DFT results

When rock-salt cadmium monosulfide (temperature: 600, bands: hse06, carriers: holes, doping: 21) is calculated with AMSET (r²SCAN's bands fitted to HSE06's, with spin-orbit coupling), the Seebeck coefficient calculated with AMSET at 600 K and a hole concentration of 10²¹ cm⁻³ is 197 μV/K, the maximum p-type power factor at 600 K from AMSET is 291.8 μW/(cm K²), the AMSET best-axis power factor S²σ at optimal hole doping at 600 K is 291.8 μW/(cm K²), the p-type power factor anisotropy at 600 K (AMSET, best-axis peak over worst-axis value at the same doping) is 1.0 and the ZT_max (p-type, T = 600 K, κ_ph assumed) is 3.61.